When AlCoMoRh5 [Pmmm] is calculated with PBEsol, the density of states within about 0.2 eV of the Fermi energy is 0.759 states/eV per atom, the GH is 142.3 GPa, the Young's modulus E in the Hill approximation is 363.4 GPa, the Poisson's ratio (Hill) is 0.277, the vL (polycrystal) is 6.494 km s⁻¹ and the S-wave velocity of the polycrystalline material is 3.608 km s⁻¹.

When YNiHgSi2 [I-4m2] is calculated with LAK, the density of states within about 0.2 eV of the Fermi energy is 0.236 states/eV per atom.

We ran MS0 on SrZn2GaSi [I4mm] (+0.8% uniaxial strain along [100]) and found that its density of states within about 0.2 eV of the Fermi energy is 0.238 states/eV per atom, its strain-induced change in total energy is -0.017 meV/atom and its tension-positive uniaxial stress is 0.736 GPa.

When MoN2V [Pnnm] (on the lattice of NbMoN2) is calculated with optB88-vdW, the density of states within about 0.2 eV of the Fermi energy is 0.564 states/eV per atom.

We ran mBEEF on LaFeSi3 [I4mm] and found that its density of states within about 0.2 eV of the Fermi energy is 0.444 states/eV per atom.

When Ge3C [R3m] (-0.75% uniaxial strain along [11-20]) is calculated with optB88-vdW, the density of states within about 0.2 eV of the Fermi energy is 0.135 states/eV per atom.

When BiInO2Sc [I4mm] (-1.2% biaxial strain in the (001) plane) is calculated with PBEsol, the density of states within about 0.2 eV of the Fermi energy is 0.214 states/eV per atom, the strain-induced change in total energy is 3.151 meV/atom and the average in-plane stress (tensile positive) is -2.416 GPa.

We ran PBEsol on AlMn4Zn [Cmmm] and found that its density of states within about 0.2 eV of the Fermi energy is 0.773 states/eV per atom, its GH is 126.6 GPa, its Young's modulus E in the Hill approximation is 318.6 GPa, its Poisson's ratio (Hill) is 0.259, its vL (polycrystal) is 7.113 km s⁻¹ and its S-wave velocity of the polycrystalline material is 4.059 km s⁻¹.